DFT results

| compound | symmetry | functional | absorption of a small sphere in water (400 to 700 nm) [μm²/μm³] | absorption of a small sphere in water (700 to 1350 nm) [μm²/μm³] |
|---|---|---|---|---|
| La4Ni3Pd | Pmm2, #25 | r²SCAN | 16 | 5.7 |
| ErSi2 | Cmcm, #63 | r²SCAN | 16 | 6.9 |
| Mg2Pd8Te | Immm, #71 | r²SCAN | 20 | 5.1 |
| CoRuZnGa | I-4m2, #119 | r²SCAN | 19 | 5.1 |
| ZrNb2 | P63/mmc | r²SCAN | 9.9 | 3.5 |
| Ca2AgSn | P4/mmm, #123 | r²SCAN | 27 | 5.5 |
| YPdIn2 | Cmcm, #63 | r²SCAN | 17 | 5.5 |
| Ca2Pd3Bi4 | I4/mmm, #139 | r²SCAN+rVV10 | 24 | 5.0 |
| NbTe2 | R3m | r²SCAN+rVV10 | 7.2 | 3.4 |
| ZrNiZnAl | F-43m, #216 | r²SCAN | 11 | 4.9 |
| Ti3Ni2Pd2P4 | Pm, #6 | r²SCAN | 14 | 4.1 |
| Zr3Zn4 | I4/mmm | r²SCAN | 14 | 5.2 |